DFT results

crystal; space group; case; method; remark; result; observed
LuMnSi2; C2/m; -; r2SCAN; -; energy of formation -0.52 eV/atom; -
AlBa2NbO6; R-3m; (01-18) slab; r2SCAN; -; surface energy 0.97 J/m2; -
LuAM (Al2Lu4O9); -; -; HSE06; -; calculated least direct gap 5.79 eV; -
cotunnite-type BaF2; -; -; HSE06; -; calculated least direct gap 9.12 eV; BaF2 (fluorite, Fm-3m): smallest direct gap = 11.0 eV (single crystal, Γ15-Γ1 interband transition, above exciton peak, reflection spectra)
O2Pb; P21/c; -; r2SCAN; -; "mean surface energy of the equilibrium shape 0.94 J/m²; share of the equilibrium shape on its main form of face 23 %; flatness of the equilibrium shape 1.06; elongation of the equilibrium shape 1.15; sphericity of the equilibrium shape 0.93; formation energy of a 5 nm particle -0.855 eV per atom"; -
F6SnZn; R-3; -; r2SCAN+rVV10; -; net moment 0.00 μB/atom; -
Al2Fe4TiW; I41/amd; (101) slab, spin-paired calculation; r2SCAN; may be polar; surface energy 3.46 J/m2; -
ordered BeSe0.25S0.75; P63mc; -; HSE06; -; calculated band gap 4.43 eV; -
ordered BeTe0.25Se0.75; I-42m; -; HSE06; -; calculated band gap 3.09 eV; -
Sb11S18; P1; -; r2SCAN+rVV10; -; net moment 0.00 μB/atom; -
C3Ce2Ta2; Cmmm; (201) slab; r2SCAN; -; surface energy 1.13 J/m2; -
Ti2TaAl2C2; R-3m; -; r2SCAN; -; bulk modulus 154 GPa; -